DFT results

Calculations on the (110) surface plane of La$_{6}$Ni$_{23}$ (space group No. 225) with r2SCAN yield a specific surface energy of 1.41 J/m².
Calculations on the (10$\bar{1}$0) surface plane of Cs$_{3}$Sb$_{2}$I$_{9}$ (space group No. 164) with r2SCAN yield a specific surface energy of 0.09 J/m².
With PBEsol, we obtain for the (010) surface plane of UTi (space group No. 51) a specific surface energy of 2.47 J/m².
Calculations on the (11$\bar{2}$1) surface plane of NiZnP$_{2}$ (space group No. 164) (spin-paired calculation) with r2SCAN yield a specific surface energy of 0.70 J/m².
With r2SCAN, we obtain for the (103) surface plane of PtAuZnGa$_{3}$ (space group No. 129) a specific surface energy of 0.94 J/m².
With r2SCAN+rVV10, we obtain for the (017) surface plane of Sb$_{5}$B$_{24}$O$_{2}$N$_{22}$Br$_{6}$F (space group No. 1) a specific surface energy of 0.15 J/m².
With r2SCAN, we obtain for the (001) surface plane of Cr$_{9}$Ga$_{2}$Si (space group No. 131) a specific surface energy of 1.81 J/m².
Calculations on the (21$\bar{3}$0) surface plane of Sc$_{2}$O$_{2}$Te (space group No. 194) with r2SCAN+rVV10 yield a specific surface energy of 0.78 J/m².
Calculations on the (001) surface plane of AgSbSe (space group No. 61) with r2SCAN+rVV10 yield a specific surface energy of 0.25 J/m².
Calculations on the (100) surface plane of Ba$_{6}$Bi$_{2}$O$_{11}$ (space group No. 1) with r2SCAN yield a specific surface energy of 0.78 J/m².
Calculations on the (010) surface plane of La$_{2}$MoO$_{6}$ (space group No. 68) with r2SCAN yield a specific surface energy of 0.69 J/m².
With r2SCAN+rVV10, we obtain for the (311) surface plane of Rb$_{2}$HfTeO$_{6}$ (space group No. 225) a specific surface energy of 1.24 J/m².